| Compound | Symmetry | Functional | Result |
|---|---|---|---|
| TlFeMo2O8 | P-3, #147 | r²SCAN+U | mass density 4.74 g/cm^3; E_compound − E_competing phases 7 meV atom⁻¹ |
| NiNb3Se6 | P6322 | r2SCAN | mass density 6.76 g/cm^3; E_compound − E_competing phases 6 meV atom⁻¹; cohesive energy Ec 4.84 eV per atom; DOS at EF 0.34 per eV per atom |